Calculated properties

H* on Al/Co-terminated CoAl(110) bearing 6.6 H* per nm² (0.91 nm² surface supercell) was studied in rev-vdW-DF2, where its d(H_ads–Co_surf), shortest equals 1.71 angstrom.